{"formula": "Ru(0001), with a full layer of H in fcc hollows", "case": "O atom (bonded to S) of intact adsorbed SO2, coverage 0.99 per nm²", "xc": "r²SCAN+rVV10", "remark": "a bond of the surface opens", "interatomic distance between bonded O and S atoms [Å]": 1.45, "vertical distance above the highest heavy atom of the adsorbate-free surface [Å]": 3.1}
{"formula": "β-Ga2O3", "case": "S–O complex (S_{O}–O_{i}), charge 0, at a 3-fold site of O, Cs symmetry", "xc": "PBEsol at r²SCAN's lattice", "O–S bond length at the defect [Å]": 1.556}